DFT results

Formula	Symmetry	Theory	Shear modulus (Hill average) [GPa]	Young's modulus (Hill average) [GPa]	Elastic constant C11 [GPa]	Elastic constant C12 [GPa]	Elastic constant C13 [GPa]	Elastic constant C33 [GPa]
LiAgPbN$_{2}$	P$\bar{4}$m2	DFT-LDA	35.33	94.27	148.5	101.3	61.59	123.7